Simulation summary

second transition state in the aqueous cleavage of the Ti-O bond of Ti(OH)3-OTi(OH)3 (a cluster model of TiO2) by HO2⁻ (keeping its O-O bond), 3 further explicit waters, etchant at 1 mol/L, a path on which the metal first binds the new group; at this point: H transfer by ωB97M-V/SMD//B3LYP-D4 → Ti-O WBO (bond to leaving group) 1.21
the second intermediate in the aqueous cleavage of the Ti-O bond of Ti(OH)3-OTi(OH)3 (a cluster model of TiO2) by HF2⁻, no further explicit waters, etchant at 1 mol/L, a path on which the metal first binds the new group; at this point: with the bond whole and a new group other than water on the metal by ωB97M-V/SMD//B3LYP-D4 → Ti-O WBO (bond to leaving group) 0.63, IAO charge on the central Ti atom 1.48 e, IAO charge q(O) of the leaving atom -0.78 e